Simulation summary

PBEsol predicts that a neutral oxygen-site vacancy (site 4 of 4) in HfWO5 (space group Pmma) (28-atom supercell, referenced to the pure elements) (remark: doubtful: it includes the strain energy of another functional's geometry) has a defect formation energy of 5.27 eV.
SevenNet-0 (machine-learned potential) gives a neutral arsenic-site vacancy in In2Ga2N3As (space group Pm) (32-atom supercell, referenced to the pure elements) a defect formation energy of 1.00 eV.
PET-MAD-S 1.6 (machine-learned potential) predicts that the neutral copper self-interstitial in Cu2HfP2 (space group P-3m1) (30-atom supercell, referenced to the pure elements) has a defect formation energy of 0.83 eV.
MACE-MPA-0 (machine-learned potential) gives a neutral H interstitial in rock-salt HfC (space group Fm-3m) (32-atom cell, from the pure elements) a defect formation energy of 0.78 eV.
LDA gives a neutral Te vacancy in Ga2TeSe (space group P-6m2) (32-atom cell, from the pure elements) (remark: doubtful: it includes the strain energy of another functional's geometry) a defect formation energy of 2.36 eV.
revPBE gives a neutral silicon-site vacancy (site 6 of 6) in SiGe (space group Cm) (36-atom supercell, Si-rich conditions) (remark: doubtful: it includes the strain energy of another functional's geometry) a defect formation energy of 2.62 eV.
LAK gives a neutral silicon-site vacancy (site 1 of 2) in kyanite (Al2SiO5) (space group P-1) (32-atom supercell, referenced to the pure elements) (remark: doubtful: it includes the strain energy of another functional's geometry) a defect formation energy of 14.65 eV.
PBE predicts that a neutral titanium-site vacancy in HfTiW4 (space group F-43m) (24-atom supercell, referenced to the pure elements) has a defect formation energy of 5.74 eV.
PBEsol gives a neutral oxygen-site vacancy (next to 2 Ga and 1 In) in InGaAl2O6 (space group P1) (30-atom supercell, referenced to the pure elements) (remark: doubtful: it relaxed to a cell whose proportions differ from the given one's by over 8%) a defect formation energy of 2.88 eV.
spline MEAM (force field) predicts that the neutral vacancy in α-Ti (+2.4% biaxial (0001) strain, 36-atom supercell, elemental reference states) has a defect formation energy of 2.30 eV. Experiment gives Ti (P63/mmc) a vacancy formation energy of 1.27 eV.
PBE predicts that a neutral lithium-site vacancy in NaLiTa2O6 (space group R3) (40-atom supercell, referenced to the pure elements) has a defect formation energy of 4.66 eV.
PBE predicts that the neutral sodium self-interstitial in NaBr (space group R-3m) ((111) biaxial strain ε = +1.5%, 32-atom cell, Br-rich limit) has a defect formation energy of 5.17 eV.
PBE predicts that a neutral aluminum-site vacancy (site 2 of 2) in In2GaAl3P6 (space group Cm) (36-atom supercell, referenced to the pure elements) has a defect formation energy of 4.85 eV.
PBEsol gives a neutral barium-site vacancy in cubic BaTiO3 (35-atom supercell, referenced to the pure elements) a defect formation energy of 8.98 eV.
PET-OMat-S (machine-learned potential) predicts that a neutral cadmium-site vacancy in CdP2 (space group Pna21) (24-atom supercell, P-rich conditions) has a defect formation energy of 1.26 eV.
PBEsol gives a neutral silicon-site vacancy (site 2 of 3) in Ge3Si3N8 (space group Pm) (28-atom supercell, referenced to the pure elements) a defect formation energy of 11.53 eV.
PET-OMat-S (machine-learned potential) gives a neutral Ti-on-Hf antisite (site 2 of 2) in Hf2ZrTiN4 (space group R3m) (32-atom cell, from the pure elements) a defect formation energy of 0.16 eV.
PBE gives neutral phosphorus on the indium site (site 1 of 6) in In3PAsSb (space group Pm) (24-atom supercell, referenced to the pure elements) a defect formation energy of 1.57 eV.
PBEsol predicts that neutral tin on the silicon site (site 4 of 13) in SnSi13 (space group Cm) (42-atom supercell, Sn-rich conditions) has a defect formation energy of 0.51 eV.
PBE gives neutral interstitial oxygen in In3Ga2AlAs6 (space group Cm) (36-atom supercell, referenced to the pure elements) a defect formation energy of -1.69 eV.
PBEsol predicts that a neutral selenium-site vacancy in Bi2O2Se (space group I4/mmm) (25-atom supercell, referenced to the pure elements) (remark: doubtful: it includes the strain energy of another functional's geometry) has a defect formation energy of 2.89 eV.
PBEsol gives a neutral Ge vacancy (site 2 of 2) in Si3CGe2 (space group P3m1) (24-atom cell, from the pure elements) a defect formation energy of 1.60 eV.
r2SCAN predicts that a neutral selenium-site vacancy in Zn2SSe (space group P3m1) (-3% biaxial (0001) strain, 36-atom supercell, elemental reference states) (remark: doubtful: it includes the strain energy of another functional's geometry) has a defect formation energy of 3.20 eV.
PBEsol predicts that neutral lithium on the magnesium site in LiMgH3 (space group R3c) (70-atom supercell, referenced to the pure elements) (remark: doubtful: it includes the strain energy of another functional's geometry) has a defect formation energy of 2.23 eV.